formula; symmetry; system; functional; remark; surface energy per unit area [J/m²]
PdAu3In3Sn3 (11-20); P3m1, trigonal; 4.4 Å film; HSE; doubtful: it includes the strain energy of another functional's geometry; 0.7
Sc4PtNi3 (11-20); R-3m, rhombohedral; 4.5 Å film; HSE12s; doubtful: it includes the strain energy of another functional's geometry; 1.3